Calculated properties

[r²SCAN] amorphous InGaZnO4 of low density (5.24 g/cm³), O atom (bonded to 2 In, 1 Ga and 1 Zn; 2.74 Å from the defect) at an O vacancy (charge 0; the missing O was bonded to 1 In, 1 Ga and 1 Zn; nearest metals Ga at 1.5 Å, Zn at 1.7 Å, In at 2.3 Å, Zn at 3.0 Å and Zn at 3.2 Å) (remark: not checked against measurements; a learned potential made the glass; the structure isn't a minimum in HSE06; with the core hole its sign may differ): O 1s binding energy shift without final-state effects, relative to the O average in the defect-free film = -0.16 eV, ΔEB(O 1s, initial state) with respect to the same site in the defect-free cell = -0.26 eV